First-principles data

With DFT (r2SCAN), we obtain for a dilute Sn impurity in Y5Pd2In4 [Pbam, orthorhombic] (remark: it replaces In; with a chemical potential of -1.03 eV for the replaced atom) a dissolution energy from the elemental solute of -1.27 eV.
With DFT (r2SCAN), we obtain for the (001) surface of OsSbS [P21/c] (ending in Sb over S) a computed Eg,surf of 0.00 eV.